Simulation summary

rhombohedral barium titanium oxide, Er at the Ba position ($\mathrm{Er_{Ba}}$) | DD-RSH-CAM (remark: this method missed its lab check; 4f levels left out) | donor level (+/0) above E$_v$ 3.90 eV | donor level (+/0) below E$_c$ 1.29 eV
wurtzite aluminum nitride, Be at the Al position neighboring an interstitial H atom ($\mathrm{Be_{Al}}$–$\mathrm{H_{i}}$), total magnetic moment 1 μB for q = -1 and 0 μB for q = -2 | HISS (remark: one charge is never the lowest (negative U); the pair isn't bound at some charges; this method missed its lab check) | double acceptor level (-/2-) above E$_v$ 3.34 eV | double acceptor level (-/2-) below E$_c$ 3.28 eV
ordered In$_{0.125}$Al$_{0.875}$N (Cm, No. 8), Na at the Al position ($\mathrm{Na_{Al}}$), ordered compound, not a random alloy, Wyckoff site 2a, 4 × N at d$_{avg}$ = 1.91 Å | DD-RSH-CAM | donor level (+/0) above E$_v$ 1.13 eV | donor level (+/0) below E$_c$ 4.08 eV | acceptor level (0/-) above E$_v$ 1.72 eV | acceptor level (0/-) below E$_c$ 3.50 eV
bixbyite indium sesquioxide, Tc at the In position ($\mathrm{Tc_{In}}$), 6-fold O-coordinated In site, mean distance 2.19 Å, total magnetic moment 2 μB for q = +2 and 3 μB for q = +1, metastable configuration for q = +1 | HISS (remark: this method missed its lab check) | double donor level (2+/+) above E$_v$ 1.80 eV | double donor level (2+/+) below E$_c$ 1.74 eV
silicon carbodiimide nitride (Aea2, No. 41), interstitial Ti atom ($\mathrm{Ti_{i}}$) | r2SCAN with HSE06 band edges (remark: a lower state may be missing; less sure for a partly filled d or f shell; a charge may not be stable; an unsure finite-size correction; the carriers may be the host's own; the host's gap may be too narrow) | triple acceptor level (2-/3-) above E$_v$ 5.58 eV | triple acceptor level (2-/3-) below E$_c$ 0.19 eV
substitutional Sb on the Se site in freestanding 1T-SnSe$_2$ monolayer | hybrid DFT (HSE06) (remark: a shallow level, mostly set by the cell's size; depends on the cell's size; such values missed their lab check) | donor level (+/0) above E$_v$ 1.17 eV | donor level (+/0) below E$_c$ 0.35 eV | (+1/0) charge transition level relative to the vacuum level -5.41 eV
zinc blende Si$_{0.5}$Ge$_{0.5}$ (F-43m, No. 216), Ni at the Si position ($\mathrm{Ni_{Si}}$), ordered alloy, ground-state structure in each charge state | hybrid DFT (HSE06) (remark: the same atoms are lower as another defect; the spin is unsure; not checked against measurements) | acceptor level (0/-) above E$_v$ 0.38 eV | shift per unit pressure of the (0/-1) defect level measured from the valence band edge, E$_T$ − E$_V$ 0 meV/GPa | pressure coefficient of E$_C$ − ε(0/-1) -18 meV/GPa
wurtzite gallium(III) nitride (P6$_3$mc, No. 186), As at the N position neighboring a Ga self-interstitial ($\mathrm{As_{N}}$–$\mathrm{Ga_{i}}$), lowest-energy configuration for each charge state | hybrid DFT (HSE06) (remark: not checked against measurements) | transition level (3+/+) above E$_v$ 2.02 eV | shift per unit pressure of the (+3/+1) defect level measured from the valence band edge, E$_T$ − E$_V$ 19 meV/GPa | pressure coefficient of E$_C$ − ε(+3/+1) 19 meV/GPa
4H-silicon carbide, C-on-Si antisite neighboring P at the Si position ($\mathrm{C_{Si}}$–$\mathrm{P_{Si}}$), kk configuration on Si sites, total magnetic moment 0 μ_B for q = +1 and 1 μ_B for q = 0 | hybrid DFT (HSE06) (remark: one charge is never the lowest (negative U)) | donor level (+/0) above E$_v$ 3.00 eV | donor level (+/0) below E$_c$ 0.14 eV
zircon (ZrSiO$_4$), Rh at the Si position ($\mathrm{Rh_{Si}}$) | hybrid DFT (HSE06) (remark: less sure for a partly filled d or f shell; a charge may not be stable; the host's gap may be too narrow) | triple acceptor level (2-/3-) above E$_v$ 5.48 eV | triple acceptor level (2-/3-) below E$_c$ 0.97 eV | transition level (3-/4-) above E$_v$ 5.66 eV | transition level (3-/4-) below E$_c$ 0.80 eV
monoclinic HfO2 (P21/c), Be on Hf's site | G0W0 from r2SCAN + r2SCAN relaxation energies (remark: the host's gap may be too narrow; the carriers probably lie mostly on the host's atoms; not converged with the cell's size; not checked against measurements) | double donor level (2+/+) above E$_v$ 1.40 eV
sinoite (disilicon dinitride oxide), Mn at the Si position ($\mathrm{Mn_{Si}}$), total magnetic moment 3 μB for q = 0 and 4 μB for q = -1 | hybrid DFT (HSE06) | acceptor level (0/-) above E$_v$ 2.11 eV | acceptor level (0/-) below E$_c$ 4.48 eV
diamond cubic silicon, interstitial F atom neighboring an interstitial O atom ($\mathrm{F_{i}}$–$\mathrm{O_{i}}$), overall spin moment 1 μB when the defect charge is 0, 0 μB when it is -1, metastable arrangement when it is -1 | DFT (r2SCAN) (remark: one charge is never the lowest (negative U); one charge would lose its carrier to a band; this method missed its lab check) | acceptor level (0/-) above E$_v$ 0.92 eV | acceptor level (0/-) below E$_c$ -0.14 eV
OH$_2$ substituting for Se in freestanding monolayer 2H-WSe$_2$ | hybrid DFT (HSE06) (remark: the same atoms are lower as another defect; such values missed their lab check) | donor level (+/0) above E$_v$ 0.41 eV | donor level (+/0) below E$_c$ 1.67 eV | (+1/0) charge transition level relative to the vacuum level -5.07 eV
an extra Ni atom in amorphous MgAl2O4, mean over cells' lowest sites | r2SCAN+rVV10 on r2SCAN geometries (remark: not checked against measurements; a learned potential made the glass; charge or spin leaves the guest in some cells; inside a band) | triple donor level (3+/2+) above E$_v$ -0.51 eV
monoclinic zirconium oxide (P2$_1$/c, No. 14), Sr at the Zr position neighboring an O-site vacancy ($\mathrm{Sr_{Zr}}$–$\mathrm{V_{O}}$), lowest-energy configuration for each charge state | DD-r2SCAN (remark: not checked against measurements) | double acceptor level (-/2-) above E$_v$ 5.32 eV | shift per unit pressure of the (-1/-2) defect level measured from the valence band edge, E$_T$ − E$_V$ 14 meV/GPa | pressure coefficient of E$_C$ − ε(-1/-2) -13 meV/GPa
an extra Mo atom in amorphous As2Se3, mean over cells' lowest sites | DFT (r2SCAN) (remark: not checked against measurements; a learned potential made the glass; the guest binds to a flaw of the glass in some cells) | double donor level (2+/+) above E$_v$ 0.32 eV | donor level (+/0) above E$_v$ 0.72 eV
single Ti atom inserted into an amorphous SiN:H network with 20 at.% H, lowest-energy site per supercell, averaged over supercells | DD-PBE0 on r2SCAN geometries (remark: not checked against measurements; the glass is a bond-switching model) | transition level (4+/3+) above E$_v$ 0.23 eV | transition level (3+/+) above E$_v$ 1.82 eV
beta-silicon nitride, P at the Si position neighboring P at the Si position ($\mathrm{P_{Si}}$–$\mathrm{P_{Si}}$), total magnetic moment 1 μB for q = -1 and 0 μB for q = -2 | hybrid DFT (HSE06) (remark: it has rearranged away from the named sites; one charge is never the lowest (negative U)) | double acceptor level (-/2-) above E$_v$ 4.28 eV | double acceptor level (-/2-) below E$_c$ 1.49 eV
orthorhombic Sb2Se3 (Pnma), interstitial C | r2SCAN+rVV10 with HSE06 band edges (remark: a lower state may be missing) | transition level (4+/2+) above E$_v$ 0.39 eV | transition level (4+/2+) below E$_c$ 1.02 eV | transition level (2+/2-) above E$_v$ 0.64 eV | transition level (2+/2-) below E$_c$ 0.77 eV
zinc blende gallium(III) arsenide, Be at the Ga position neighboring a Ga-site vacancy ($\mathrm{Be_{Ga}}$–$\mathrm{V_{Ga}}$), overall spin moment 0 μB when the defect charge is 0, 1 μB when it is -1, metastable arrangement when it is -1 | hybrid DFT (HSE06) (remark: the same atoms are lower as another defect; the spin is unsure; may be a broken-symmetry spin state) | acceptor level (0/-) above E$_v$ 0.35 eV | acceptor level (0/-) below E$_c$ 1.00 eV
rutile SnO2 (P42/mnm), Tc on Sn's site, net spin 2 μB at charge +1 and 3 μB at charge 0 | DD-r2SCAN | donor level (+/0) above E$_v$ 1.77 eV | donor level (+/0) below E$_c$ 2.22 eV
α-calcium fluoride, O at the F position ($\mathrm{O_{F}}$), total magnetic moment 1 μB for q = 0 and 0 μB for q = -1 | DD-r2SCAN | acceptor level (0/-) above E$_v$ 6.87 eV | acceptor level (0/-) below E$_c$ 5.89 eV
zinc blende gallium antimonide (F-43m, No. 216), Rh at the Ga position ($\mathrm{Rh_{Ga}}$) | G0W0 from r2SCAN + r2SCAN+rVV10 relaxation energies (remark: an unsure finite-size correction; spin-orbit coupling matters here, and is left out; less sure for a partly filled d or f shell; a lower state may be missing; not converged with the cell's size; not checked against measurements) | acceptor level (0/-) above E$_v$ 0.61 eV